Crystal & Case & Theory & Remark & Result \\
\hline
SiH(NMe2)3 adsorbed on Si(111), with one CH3 on each top Si atom & coverage 0.87 per nm², intact & ωB97M-V//r²SCAN+rVV10 & not checked against measurements & E$_{ads}$ (negative for stable adsorption) -0.57 eV \\
CH$_3$OH adsorbed on the Al/Co termination of CoAl(110) & - & r²SCAN+rVV10//rev-vdW-DF2 & the same calculation in rev-vdW-DF2 missed its lab check; the slab's lower magnetic state isn't used & adsorption energy (negative values indicate binding) -0.65 eV; formation energy taking CH$_4$(g), H$_2$O(g) and H$_2$(g) as reference states 0.63 eV \\
HNMe2 adsorbed on TiN(111), with a full layer of O in the places of the next N, and H on one O in three & coverage 1.08 per nm², intact & vdW-DF2 & not checked against measurements; an idealized termination; at best metastable, as a reacted form is lower in r2SCAN+rVV10 & E$_{ads}$ (negative for stable adsorption) -0.82 eV \\
pyridine adsorbed on bare α-quartz SiO2(0001), closed by siloxane bridges & coverage 0.70 per nm², intact & CCSD(T)-corrected RPA+rSE//r²SCAN+rVV10 & not checked against measurements & E$_{ads}$ (negative for stable adsorption) -0.33 eV \\
CH$_3$Cl adsorbed on RhSi(011) (MnP type, b < a < c setting) with Si termination & - & optB88-vdW//rev-vdW-DF2 & the same calculation in rev-vdW-DF2 missed its lab check & adsorption energy (negative values indicate binding) -0.47 eV; formation energy taking CH$_4$(g), HCl(g) and H$_2$(g) as reference states 0.35 eV \\
(benzene)(1,3-cyclohexadiene)ruthenium adsorbed on amorphous Al2O3 with 7.2 OH per nm² & coverage 0.90 per nm², intact & rev-vdW-DF2//r²SCAN+rVV10 & not checked against measurements; one small patch, and a learned potential made the glass; the surface is metastable, as it has a lower form & E$_{ads}$ (negative for stable adsorption) -0.84 eV \\
Al(dmap)Cl2 adsorbed on Al-terminated θ-CuAl2(001) & dmap: 1-dimethylamino-2-propoxide & r²SCAN+rVV10//rev-vdW-DF2 & the same calculation in rev-vdW-DF2 missed its lab check & adsorption energy (negative values indicate binding) -1.89 eV; formation energy (against Al(s), CH4(g), H2O(g), NH3(g), HCl(g) and H2(g)) -1.05 eV \\
NMe3 adsorbed on bare α-MoO3(010) & coverage 0.77 per nm², intact & RPBE-D3//r²SCAN+rVV10 & the gap nearly closes, so it's sensitive to the cell and method & E$_{ads}$ (negative for stable adsorption) -0.51 eV \\
BuPO3H2 adsorbed on amorphous Si2N2O with 1.7 NH2, 3.4 OH and 3.4 NH per nm² & coverage 0.85 per nm², intact & ωB97M-V//r²SCAN+rVV10 & not checked against measurements; one small patch, and a learned potential made the glass; the surface is metastable, as it has a lower form & E$_{ads}$ (negative for stable adsorption) -1.53 eV \\
AlH3(NMe3) adsorbed on bare Rh(111) & coverage 1.01 per nm², intact & vdW-DF2 & the same calculation in r2SCAN+rVV10 missed its lab check; partly dissociated, with a bond stretched by over 18% & E$_{ads}$ (negative for stable adsorption) -2.69 eV \\
HF adsorbate on the (110) face of chlorinated rutile TiO$_2$, 2.6 terminal Cl/nm² and 2.6 bridging Cl/nm² & coverage 0.87 per nm², intact & RPA+rSE@PBEsol//r²SCAN+rVV10 & not checked against measurements; depends on the slab's thickness & E$_{ads}$ (negative for stable adsorption) -0.99 eV \\
CH$_2$NCCH adsorbate on Ru(10-11) & - & r²SCAN+rVV10//rev-vdW-DF2 & the same calculation in rev-vdW-DF2 missed its lab check & adsorption energy (negative values indicate binding) -5.02 eV; formation energy taking CH$_4$(g), NH$_3$(g) and H$_2$(g) as reference states 3.00 eV \\
SiH2(NEt2)2 adsorbed on β-Si3N4(0001) with 6.0 NH2 and 6.0 NH per nm² & coverage 0.67 per nm², intact & r²SCAN+rVV10 & not checked against measurements & E$_{ads}$ (negative for stable adsorption) -0.74 eV \\
acetic acid adsorbed on bare hexagonal La2O3(0001) & coverage 0.83 per nm², intact & r²SCAN+rVV10 & at best metastable, as a reacted form is lower in r2SCAN+rVV10 & E$_{ads}$ (negative for stable adsorption) -1.06 eV \\
SiHF$_3$ adsorbed on the (110) facet of Mo$_5$Si$_3$ with Si as the terminating layer & - & r²SCAN+rVV10//rev-vdW-DF2 & the same calculation in rev-vdW-DF2 missed its lab check; some starts fell apart, so it may be short-lived & adsorption energy (negative values indicate binding) -0.27 eV; formation energy taking HF(g), SiH$_4$(g) and H$_2$(g) as reference states -4.43 eV \\
CF adsorbed on amorphous HfO2 with 6.7 OH per nm² & coverage 0.84 per nm², intact & ωB97M-V//r²SCAN+rVV10 & not checked against measurements; one small patch, and a learned potential made the glass; at best metastable, as a reacted form is lower in r2SCAN+rVV10; a bond of the surface opens & E$_{ads}$ (negative for stable adsorption) -2.23 eV \\